Simulation summary

1. gaseous SnH2(OH)2, name: dihydridodihydroxotin: ωB97X-D3(BJ) zero-point energy 1.102 eV, lowest normal-mode frequency (harmonic) 169 1/cm, highest harmonic vibrational frequency 3902 1/cm
2. gaseous GaMe2(NCO)⁻, doublet, anion of: (isocyanato)dimethylgallium: ωB97X-D3(BJ) zero-point energy 2.265 eV